First-principles data

Task: estimate the transition-state theory on optB88-vdW//r2SCAN+rVV10 result for W(CO)6 adsorbed on amorphous SiO2 with 4.1 OH per nm² (1.45 nm² cell) (remark: not checked against measurements; one patch of a glass that a learned potential made; the slab has a lower form).
Answer: Arrhenius desorption activation energy of the intact molecule at 250 °C 0.85 eV, log10 k_des (k_des in s⁻¹) for desorption of the intact molecule at 150 °C 7.5, log10 k_des (k_des in s⁻¹) for desorption of the intact molecule at 250 °C 9.5, log10 k_des (k_des in s⁻¹) for desorption of the intact molecule at 350 °C 10.8 and log10 k_des (k_des in s⁻¹) for desorption of the intact molecule at 450 °C 11.7